{"formula": "Nb2W2Mo intermetallic", "sg": "#12", "case": "(100)-oriented surface, film thickness 13.2 Å", "xc": "DFT-PBE", "density of electronic states g(E) within roughly 0.2 eV on either side of the Fermi level [states/eV per atom]": 0.751}
{"formula": "zinc-blende SnC", "sg": "F-43m", "case": "B substituting for C, 25% B", "xc": "DFT-PBEsol", "computed electronic gap between occupied and empty levels [eV]": 0.000}